Computed values

compound & system & functional & remark & theoretical mean energy of the third-lowest majority-spin Mo d level in the gap (above the valence band edge) [eV] & theoretical bottom of the third-lowest majority-spin Mo d level in the gap (above the valence band edge) [eV] & theoretical top of the third-lowest majority-spin Mo d level in the gap (above the valence band edge) [eV] & filling of the third-lowest majority-spin Mo d level in the gap [%] & share on Mo of the third-lowest majority-spin Mo d level in the gap [%] \\
\hline
Mo-substituted rutile GeO$_2$ (P42/mnm) ([Mo] = 2.2×10²¹ cm⁻³, 6.25% of Ge sites) & periodically doped with neutral impurities, r2SCAN cell parameters from before doping, excluding SOC & TASK on r²SCAN geometries & not checked against measurements & 2.88 & 2.83 & 2.91 & 0.0 & 76 \\